formula & symmetry & method & result \\
\hline
Ca3Pd3Ga2 & Cmcm & DFT-r2SCAN & partial DOS of Ca 3d states at E$_F$ per eV and Ca atom 0.34; partial DOS of Pd 4d states at E$_F$ per eV and Pd atom 0.20; partial DOS of Ga 4s states at E$_F$ per eV and Ga atom 0.056; partial DOS of Ga 4p states at E$_F$ per eV and Ga atom 0.82 \\
VNiAs & P-62m & DFT-r2SCAN & partial DOS of V 3d states at E$_F$ per eV and V atom 1.49; partial DOS of Ni 3d states at E$_F$ per eV and Ni atom 0.60; partial DOS of As 4s states at E$_F$ per eV and As atom 0.023; partial DOS of As 4p states at E$_F$ per eV and As atom 0.22 \\
Ga$_3$Pt$_2$Sc$_2$Si & Cm & DFT-r2SCAN & partial DOS of Sc 3d states at E$_F$ per eV and Sc atom 0.48; partial DOS of Pt 5d states at E$_F$ per eV and Pt atom 0.12; partial DOS of Ga 4s states at E$_F$ per eV and Ga atom 0.012; partial DOS of Ga 4p states at E$_F$ per eV and Ga atom 0.15; partial DOS of Si 3p states at E$_F$ per eV and Si atom 0.12 \\
IrRh$_3$La$_2$ & R-3m & DFT-r2SCAN & partial DOS of La 5d states at E$_F$ per eV and La atom 0.20; partial DOS of La 4f states at E$_F$ per eV and La atom 0.032; partial DOS of Rh 4d states at E$_F$ per eV and Rh atom 0.40; partial DOS of Ir 5d states at E$_F$ per eV and Ir atom 0.47 \\
AuIrRu$_2$La$_6$ & R3 & DFT-r2SCAN & partial DOS of La 5d states at E$_F$ per eV and La atom 0.47; partial DOS of La 4f states at E$_F$ per eV and La atom 0.050; partial DOS of Ru 4d states at E$_F$ per eV and Ru atom 0.20; partial DOS of Ir 5d states at E$_F$ per eV and Ir atom 0.10; partial DOS of Au 5d states at E$_F$ per eV and Au atom 0.029 \\
Ni5Pd & Pmmn & DFT-r2SCAN & partial DOS of Ni 3d states at E$_F$ per eV and Ni atom 1.25; partial DOS of Pd 4d states at E$_F$ per eV and Pd atom 0.49 \\
MnCuAsO$_6$ & P-31c & r²SCAN+U & partial DOS of Cu 3d states at E$_F$ per eV and Cu atom 0.47; partial DOS of Mn 3d states at E$_F$ per eV and Mn atom 0.17; partial DOS of As 4s states at E$_F$ per eV and As atom 0.004; partial DOS of As 4p states at E$_F$ per eV and As atom 0.008; partial DOS of O 2p states at E$_F$ per eV and O atom 0.25 \\
Zn$_3$Rh$_4$Ta & P4/mmm & DFT-r2SCAN & partial DOS of Ta 5d states at E$_F$ per eV and Ta atom 0.23; partial DOS of Rh 4d states at E$_F$ per eV and Rh atom 0.24; partial DOS of Zn 3d states at E$_F$ per eV and Zn atom 0.008 \\
Mg$_{14}$CaSb & Amm2 & DFT-r2SCAN & partial DOS of Ca 3d states at E$_F$ per eV and Ca atom 0.65; partial DOS of Sb 5s states at E$_F$ per eV and Sb atom 0.014; partial DOS of Sb 5p states at E$_F$ per eV and Sb atom 0.28 \\
AlRh$_4$MgSc$_2$ & P4/mmm & DFT-r2SCAN & partial DOS of Sc 3d states at E$_F$ per eV and Sc atom 0.31; partial DOS of Rh 4d states at E$_F$ per eV and Rh atom 0.20; partial DOS of Al 3p states at E$_F$ per eV and Al atom 0.32 \\
CuPd$_3$Ba$_4$ & Pmm2 & DFT-r2SCAN & partial DOS of Ba 5d states at E$_F$ per eV and Ba atom 0.50; partial DOS of Pd 4d states at E$_F$ per eV and Pd atom 0.079; partial DOS of Cu 3d states at E$_F$ per eV and Cu atom 0.040 \\
Sr2Ni4GeSi & P-3m1 & DFT-r2SCAN & partial DOS of Sr 4d states at E$_F$ per eV and Sr atom 0.31; partial DOS of Ni 3d states at E$_F$ per eV and Ni atom 0.56; partial DOS of Ge 4s states at E$_F$ per eV and Ge atom 0.023; partial DOS of Ge 4p states at E$_F$ per eV and Ge atom 0.40; partial DOS of Si 3p states at E$_F$ per eV and Si atom 0.40 \\
Sc2MgSn2 & P4/mbm & DFT-r2SCAN & partial DOS of Sc 3d states at E$_F$ per eV and Sc atom 0.66; partial DOS of Sn 5s states at E$_F$ per eV and Sn atom 0.005; partial DOS of Sn 5p states at E$_F$ per eV and Sn atom 0.16 \\
AgPd$_7$ & Fm-3m & DFT-r2SCAN & partial DOS of Pd 4d states at E$_F$ per eV and Pd atom 1.19; partial DOS of Ag 4d states at E$_F$ per eV and Ag atom 0.10 \\
VAg$_2$Se$_4$ & P-42m & r²SCAN+rVV10 & partial DOS of Ag 4d states at E$_F$ per eV and Ag atom 0.26; partial DOS of V 3d states at E$_F$ per eV and V atom 0.093; partial DOS of Se 4p states at E$_F$ per eV and Se atom 0.72 \\
FeSrP & P4/nmm & r²SCAN+rVV10 & partial DOS of Sr 4d states at E$_F$ per eV and Sr atom 0.46; partial DOS of Fe 3d states at E$_F$ per eV and Fe atom 0.67; partial DOS of P 3p states at E$_F$ per eV and P atom 0.098 \\
MoNb$_3$Sr$_4$O$_{12}$ & Im-3m & r²SCAN+U & partial DOS of Sr 4d states at E$_F$ per eV and Sr atom 0.029; partial DOS of Nb 4d states at E$_F$ per eV and Nb atom 0.92; partial DOS of Mo 4d states at E$_F$ per eV and Mo atom 0.091; partial DOS of O 2p states at E$_F$ per eV and O atom 0.056 \\
WMg$_3$N$_3$ & Cmcm & DFT-r2SCAN & partial DOS of W 5d states at E$_F$ per eV and W atom 0.13; partial DOS of N 2p states at E$_F$ per eV and N atom 0.018 \\
DyBCO (Cu$_3$DyBa$_2$O$_7$) & - & DFT-r2SCAN & partial DOS of Ba 5d states at E$_F$ per eV and Ba atom 0.015; partial DOS of Dy 5d states at E$_F$ per eV and Dy atom 0.008; partial DOS of Cu 3d states at E$_F$ per eV and Cu atom 0.31; partial DOS of O 2p states at E$_F$ per eV and O atom 0.19 \\
Ti4InGa5 & P4/m & DFT-r2SCAN & partial DOS of Ti 3d states at E$_F$ per eV and Ti atom 1.05; partial DOS of In 5s states at E$_F$ per eV and In atom 0.016; partial DOS of In 5p states at E$_F$ per eV and In atom 0.16; partial DOS of Ga 4s states at E$_F$ per eV and Ga atom 0.025; partial DOS of Ga 4p states at E$_F$ per eV and Ga atom 0.15 \\
Cu$_3$RhNi$_4$ & P2/c & DFT-r2SCAN & partial DOS of Ni 3d states at E$_F$ per eV and Ni atom 1.09; partial DOS of Rh 4d states at E$_F$ per eV and Rh atom 0.96; partial DOS of Cu 3d states at E$_F$ per eV and Cu atom 0.21 \\
HfZr5N3 & Cmmm & DFT-r2SCAN & partial DOS of Hf 5d states at E$_F$ per eV and Hf atom 0.48; partial DOS of Zr 4d states at E$_F$ per eV and Zr atom 0.55; partial DOS of N 2p states at E$_F$ per eV and N atom 0.085 \\
Ga$_4$CaSr$_2$ & Immm & DFT-r2SCAN & partial DOS of Sr 4d states at E$_F$ per eV and Sr atom 0.44; partial DOS of Ca 3d states at E$_F$ per eV and Ca atom 0.40; partial DOS of Ga 4s states at E$_F$ per eV and Ga atom 0.006; partial DOS of Ga 4p states at E$_F$ per eV and Ga atom 0.60 \\
Zn$_7$Mg & Fm-3m & DFT-r2SCAN & partial DOS of Zn 3d states at E$_F$ per eV and Zn atom 0.008 \\
Ni$_4$Sr$_3$Ge$_4$ & I-43m & DFT-r2SCAN & partial DOS of Sr 4d states at E$_F$ per eV and Sr atom 0.27; partial DOS of Ni 3d states at E$_F$ per eV and Ni atom 0.46; partial DOS of Ge 4s states at E$_F$ per eV and Ge atom 0.017; partial DOS of Ge 4p states at E$_F$ per eV and Ge atom 0.34 \\
AlTa$_3$C$_2$ MAX phase & - & DFT-r2SCAN & partial DOS of Ta 5d states at E$_F$ per eV and Ta atom 0.12; partial DOS of Al 3p states at E$_F$ per eV and Al atom 0.020; partial DOS of C 2p states at E$_F$ per eV and C atom 0.016 \\
Al$_2$GaLa$_2$ & C2/m & DFT-r2SCAN & partial DOS of La 5d states at E$_F$ per eV and La atom 0.97; partial DOS of La 4f states at E$_F$ per eV and La atom 0.066; partial DOS of Ga 4s states at E$_F$ per eV and Ga atom 0.014; partial DOS of Ga 4p states at E$_F$ per eV and Ga atom 0.19; partial DOS of Al 3p states at E$_F$ per eV and Al atom 0.35 \\
Ba3Zn2Ge2 & C2/m & DFT-r2SCAN & partial DOS of Ba 5d states at E$_F$ per eV and Ba atom 0.61; partial DOS of Zn 3d states at E$_F$ per eV and Zn atom 0.005; partial DOS of Ge 4s states at E$_F$ per eV and Ge atom 0.029; partial DOS of Ge 4p states at E$_F$ per eV and Ge atom 0.35 \\
In$_3$AuY$_8$ & P6$_3$mc & DFT-r2SCAN & partial DOS of Y 4d states at E$_F$ per eV and Y atom 0.94; partial DOS of Au 5d states at E$_F$ per eV and Au atom 0.15; partial DOS of In 5s states at E$_F$ per eV and In atom 0.016; partial DOS of In 5p states at E$_F$ per eV and In atom 0.24 \\
SnAu$_{12}$Ag$_3$ & P4/mmm & DFT-r2SCAN & partial DOS of Ag 4d states at E$_F$ per eV and Ag atom 0.039; partial DOS of Au 5d states at E$_F$ per eV and Au atom 0.096; partial DOS of Sn 5s states at E$_F$ per eV and Sn atom 0.13; partial DOS of Sn 5p states at E$_F$ per eV and Sn atom 0.51 \\
Al$_6$Pd$_5$La$_3$ & Pmmn & DFT-r2SCAN & partial DOS of La 5d states at E$_F$ per eV and La atom 0.65; partial DOS of La 4f states at E$_F$ per eV and La atom 0.077; partial DOS of Pd 4d states at E$_F$ per eV and Pd atom 0.18; partial DOS of Al 3p states at E$_F$ per eV and Al atom 0.46 \\
U2PtCu3Si4 & P-4m2 & DFT-r2SCAN & partial DOS of U 6d states at E$_F$ per eV and U atom 0.31; partial DOS of U 5f states at E$_F$ per eV and U atom 1.09; partial DOS of Pt 5d states at E$_F$ per eV and Pt atom 0.12; partial DOS of Cu 3d states at E$_F$ per eV and Cu atom 0.049; partial DOS of Si 3p states at E$_F$ per eV and Si atom 0.13 \\